DFT results

When a C dopant on an O site adjacent to a Si dopant on a Hf site in HfZrO$_{4}$ [Pc] (orthorhombic (polar), (001) planes occupied alternately by Hf and Zr, defect charge +2, O site with CN = 4, C1 local symmetry) is calculated with PBEsol at r2SCAN's lattice, the average distance between the defect C atom and 2 neighboring O atoms is 1.458 Å and the average distance between the defect Si atom and 2 neighboring O atoms is 1.735 Å.